| crystal | symmetry | case | method | remark | result |
|---|---|---|---|---|---|
| clean TiSi₂(001) with the C54 structure | - | reaction Hf(OiPr)4 → C12H27HfO4* + H* (by C-H scission; Hf(OiPr)4 = tetraisopropoxohafnium), 10 Pa gas pressure, 1.57 nm² cell | transition-state theory on rev-vdW-DF2//r2SCAN+rVV10 | this method missed its lab check on sticking probabilities; the slab has a lower form; with estimated vibrations | log10 of the reverse rate constant in s⁻¹ (250 °C) 11.0; log10 of the reaction probability per collision (250 °C) 0.0 |
| Zn(iPr-amd)(C2H5) adsorbed on Co(0001) | - | iPr-amd: N,N'-diisopropylacetamidinate | r2SCAN+rVV10//rev-vdW-DF2 | the same calculation in rev-vdW-DF2 missed its lab check on binding energies | harmonic free energy of adsorption at 10 Pa (200 °C) -1.02 eV; harmonic free energy of adsorption at 10 Pa (300 °C) -0.68 eV; harmonic free energy of adsorption at 10 Pa (400 °C) -0.34 eV |
| polar orthorhombic (Pca21) Hf0.5Zr0.5O2 with Ca on 3.12% of the cation sites and compensating vacancies on 1.56% of the O sites | - | (111) film at +3% biaxial strain, one quasi-random Zr16Hf15CaO63 cell, uniform polarization reversal with the polar and spacer layers swapping roles | PBEsol | the same calculation in r2SCAN+rVV10 missed its lab check; real films switch at far lower fields | intrinsic coercive field from the path's steepest slope (forward) 11.7 MV/cm; intrinsic coercive field from the path's steepest slope (backward) 10.7 MV/cm |
| Cu | Fm3̄m | (111) cleavage through a layer of substitutional In on Cu sites, 4.52 In atoms/nm² (1 per 4 primitive surface cells), charge-neutral supercell, cleaved between atomic layers 2.06 Å apart | r2SCAN | this method missed its lab check | change in the relaxed work of separation per In atom (its segregation energy from the crystal to the new surface, negative if it embrittles) -1.34 eV; relative change in the relaxed work of separation (from the pure crystal's) -30.8 % |
| a free-standing (101) film of 5 cation layers cut from tetragonal (P42/nmc) Hf0.5Zr0.5O2 | - | indexed on a 3.6 × 3.6 × 5.2 Å cell, Hf and Zr in alternate planes, bare | r2SCAN+rVV10 | not checked against measurements | surface stress along the cell's 7.16 Å edge (positive if tensile) 5.76 N/m; surface stress perpendicular to the cell's 7.16 Å edge (positive if tensile) 4.88 N/m; magnitude of the shear surface stress along the cell's 7.16 Å edge 0.02 N/m |
| Ta2N | P-31m | dissolved Mo, rich limits set by the pure elements or spontaneous vacancies, ignoring other compounds | optB86b-vdW on r2SCAN geometries | the same calculation in r2SCAN missed its lab check | equilibrium activation energy of diffusion by Ta vacancies, from its most stable site (Ta-rich) 5.99 eV; equilibrium activation energy of diffusion by Ta vacancies, from its most stable site (N-rich) 4.44 eV |
| a-TiO₂ with an OH site density of 4.1 sites/nm² | - | reaction Ru(tmm)(CO)3 → Ru(tmm)(CO)2* + CO (Ru(tmm)(CO)3 = tricarbonyl(trimethylenemethane)ruthenium) at a full inhibitor layer of butanethiol (bound by BuSH + OH* → C4H9S* + H2O; 2.7 per nm²), 10 Pa gas pressure, 1.46 nm² cell | transition-state theory on r2SCAN+rVV10 | not checked against measurements; one patch of a glass that a learned potential made; with estimated vibrations | log10 of the prefactor of the reaction from the adsorbed state in s⁻¹ (250 °C) 12.7; log10 of the rate constant of the reaction from the adsorbed state in s⁻¹ (250 °C) -6.3 |
| the gas-phase dissociative electron attachment e⁻ + Zr(NEt2) → Zr⁻ + NEt2 | - | - | r2SCAN-D4//ωB97X-D3(BJ) | not checked against measurements; a ground state's spin is unsure; an atom's spin-orbit lowering may be too small | thermochemical threshold energy at 0 K 2.69 eV |
| the reaction MoF6* + B* → MoF5* + BF* on Mo(321) | - | - | harmonic transition-state theory on rev-vdW-DF2 | this method missed its lab check on barriers; only an estimate, as no saddle converged; a reactant or product has no intact minimum | log10 of the backward rate constant in s⁻¹ (300 °C, per site at unit coverages) -13.9 |
| reaction Rh(EtCp)(chd)* + O* → Rh(cyclo[CH2CHCHCHCHCH])(EtCp)* + OH* on Rh(211) | - | chd: 1,3-cyclohexadiene | r2SCAN+rVV10//rev-vdW-DF2 | this method puts whole depositions too far uphill; a bond is so stretched that an adsorbate may be little more than its pieces; the slab's lower magnetic state isn't used | reaction energy (each species adsorbed separately) -1.99 eV |
| diamond cubic Si | Fd-3m | interstitial H next to interstitial N, charge 0, C1 symmetry, atom: the defect's H, with 1 N as neighbours | r2SCAN | the structure may be metastable in r2SCAN | on-site force constant (stiffest axis, with all other atoms held) 39.7 eV/Å²; on-site force constant (middle axis, with all other atoms held) 5.52 eV/Å²; on-site force constant (softest axis, with all other atoms held) 0.29 eV/Å²; harmonic zero-point energy with H less that with D 84 meV |
| the gas-phase reaction NH2CH2CH2NH2 → CH2CHNH2 + NH3 | - | - | RPBE//PBE0-D3(BJ) | not checked against measurements | reaction enthalpy at 298 K -1.1 kJ/mol |
| bare (110) face of tungsten | - | reaction Mo(NMe2)4 → Mo(NMe2)3* + NMe2* (Mo(NMe2)4 = tetrakis(dimethylamido)molybdenum) at a full inhibitor layer of aniline (bound by aniline → C6H6N* + ½ H2; 2.0 per nm²), 10 Pa gas pressure, 1.48 nm² cell | transition-state theory on rev-vdW-DF2//r2SCAN+rVV10 | not checked against measurements; its electronic state is in doubt; with estimated vibrations | log10 of the rate constant of the reaction from the adsorbed state in s⁻¹ (250 °C) -11.3 |
| a-SiO₂ with an OH site density of 4.1 sites/nm² | - | reaction [C2H3O2]* + Ru(C6H6)(chd) → [C2H3O2]Ru(C6H6)* + chd (Ru(C6H6)(chd) = (benzene)(1,3-cyclohexadiene)ruthenium) at a full inhibitor layer of acetic acid (bound by AcOH + OH* → C2H3O2* + H2O; 3.4 per nm²), 10 Pa gas pressure, 1.45 nm² cell | transition-state theory on r2SCAN+rVV10 | not checked against measurements; from a constrained structure, not a true saddle; one patch of a glass that a learned potential made; the products lie above the transition state; the slab has a lower form; with estimated vibrations | log10 of the net rate per site in s⁻¹, ignoring competing reactions (150 °C) -29.8; log10 of the net rate per site in s⁻¹, ignoring competing reactions (250 °C) -24.4; log10 of the net rate per site in s⁻¹, ignoring competing reactions (350 °C) -20.7 |
| free-standing θ-Al₂O₃(001) slab (C2/m) with 6 cation layers | - | indices based on a 11.8 × 2.9 × 5.6 Å unit cell, bare surfaces | HSE06 on r2SCAN+rVV10 geometries | not checked against measurements | energy of the crystal that it was cut from relative to the bulk α (corundum, R-3c) phase 44.9 meV per cation |
| neutral Pt atom interacting with a neutral Pb atom in vacuum | - | head-on impact, CM-frame energies, lowest electronic state obtained | scalar-relativistic r2SCAN | not checked against measurements; lacks spin-orbit coupling, which matters here | distance of closest approach (at 1 eV) 1.934 Å; distance of closest approach (at 3 eV) 1.879 Å; distance of closest approach (at 10 eV) 1.751 Å; distance of closest approach (at 30 eV) 1.567 Å; distance of closest approach (at 100 eV) 1.308 Å |
| step in which adsorbed IrF₆ and adsorbed H react to give adsorbed IrF₅ and adsorbed HF on Al/Ir-terminated IrAl(110) | - | - | r2SCAN+rVV10//rev-vdW-DF2 | this method puts whole depositions too far uphill; the surface itself rearranges | reaction energy (each species adsorbed separately) -0.84 eV |
| the gas-phase dissociative electron attachment e⁻ + B(iPr)Cl2 → BCl2 + iPr⁻ | - | - | ωB97M-V//ωB97X-D3(BJ) | not checked against measurements | thermochemical threshold energy at 0 K 4.58 eV |
| alpha-CaF₂ | - | - | r2SCAN | - | top of the phonon bands (120-site supercell, without LO-TO splitting) 440 cm-1 |
| Ru₂Al₃ | I4/mmm | Fᵢ migration | r2SCAN+rVV10 on rescaled r2SCAN geometries | not checked against measurements; the barrier differs much at the rougher settings that chose the path | migration barrier for diffusion within the (001) plane (without zero-point energy) 0.60 eV; migration barrier for diffusion within the (001) plane (with zero-point energy from r2SCAN) 0.60 eV |
| TiO₂ (anatase, 8 f.u. cell, 3 Si in place of Ti) | - | space group P2, single quasi-random configuration, relaxed stress-free cell, referred to ideal anatase axes with a ≤ b | r2SCAN+rVV10 | this method missed its lab check | soft-mode frequency along a 325 cm-1; soft-mode frequency along b 325 cm-1; soft-mode frequency along c 431 cm-1; soft-mode share of the ionic permittivity along a 0.12; soft-mode share of the ionic permittivity along b 0.12; soft-mode share of the ionic permittivity along c 0.38 |
| O vacancy near the interface of SiO₂ on Si₀.₇₅Ge₀.₂₅(001) strained to Si | - | in Si₀.₇₅Ge₀.₂₅, 0.2 Å from interface 2, bonded to 2 Si atoms | HISS | one site in one model; one charge is only metastable; a charge may be bound only by the small cell; the same calculation in HSE06 missed its lab check | transition level above valence band of Si0.75Ge0.25 (+2/+1) -1.00 eV; transition level above valence band of Si0.75Ge0.25 (+1/0) -0.84 eV |
| ferroelectric LiNbO3 | R3c | C on O's site | r2SCAN | - | distance from the C atom to its nearest neighbour, O (charge +4) 1.29 Å; displacement of the C atom from the lattice site (charge +4) 1.70 Å; distance from the C atom to its nearest neighbour, Nb (charge -2) 1.89 Å; displacement of the C atom from the lattice site (charge -2) 0.08 Å |
| the reaction CH2C(C)CCH* → CH2CC* + CHC* on Ru/Si-terminated CsCl-type RuSi(110) | - | - | optB88-vdW//rev-vdW-DF2 | not checked against measurements | reaction energy (each species adsorbed separately) 0.25 eV |